Calculations on interstitial H atom in the vicinity of the a-La2O3/a-SiO2 interface (within amorphous La2O3, 1.8 Å off interface 2, attached to 1 O in charge state q = +1, to 3 La in charge state q = -1) with HSE06 (remark: one site in one model; the H stays a proton, with its electrons on the stack's own atoms; this method missed its lab check) yield a one third of the trace of the 139La hyperfine tensor A, atom with the most spin, charge state 0 of 417.5 MHz.